{"formula": "Na3TeH", "sg": "#221", "case": "neutral Te monovacancy, 40-atom cell, from the pure elements", "xc": "r²SCAN", "ΔEf [eV]": 4.6}
{"formula": "NbSn2", "sg": "#139", "case": "(001) face, 9.3 Å film", "xc": "r²SCAN", "average nearest-neighbor distance [Å]": 2.919, "slab thickness d between the centres of the outermost atoms [Å]": 7.444, "shortest interatomic distance d_min [Å]": 2.906}
{"formula": "AcCd2BiO6", "sg": "#146", "case": "substitutional Ga on the Cd site (site 2 of 2), 1 in 6", "xc": "r²SCAN", "remark": "doubtful: the moment doesn't fit the electron count, so bands are partly filled on this k-mesh", "net spin magnetic moment per cell [Bohr magnetons]": 0.875, "largest on-site spin moment [Bohr magnetons]": 0.180}
{"formula": "TaNb2W3", "sg": "#123", "case": "(110) face, 9.1 Å film", "xc": "optB88-vdW", "E_vac − EF [eV]": 4.9}
{"formula": "AgAuS2", "sg": "C2/m", "case": "(010) surface, 3.6 Å film", "xc": "GGA-PBEsol", "DOS within ~0.2 eV of EF [states/eV per atom]": 0.702}
{"formula": "InAlPAs", "sg": "#115", "case": "neutral Al-on-As antisite, 32-atom cell", "xc": "GGA-PBEsol", "calculated HOMO-LUMO energy gap ΔEHL [eV]": 0.000}
{"formula": "Cd4HgSe5", "sg": "#119", "case": "(100) face, 4.3 Å film", "xc": "GGA-PBEsol", "ionization potential (IP) [eV]": 5.6}
{"formula": "Sc5CoAg4", "sg": "#123", "xc": "MACE-MPA-0 (machine-learned potential)", "lowest q = 0 optical phonon frequency ν_opt (minus sign if imaginary) [cm-1]": 44.95}
{"formula": "IrGeSe", "sg": "#4", "case": "(001) face, 14.2 Å film", "xc": "HSE12s", "E_vac − EF [eV]": 4.8}
{"formula": "ZrNb2N", "sg": "P4/nmm", "case": "(100) surface, 8.2 Å film", "xc": "r²SCAN", "DOS within ~0.2 eV of EF [states/eV per atom]": 0.743}
{"formula": "La4Br5Cl", "sg": "#12", "xc": "TM", "calculated E_gap [eV]": 0.0}
{"formula": "VTlF2", "case": "film, in (11-20) orientation,, about 10 Å thick (on the ordered crystal's own axes), with In for the outermost Tl", "xc": "r²SCAN", "E_vac − EF [eV]": 3.2}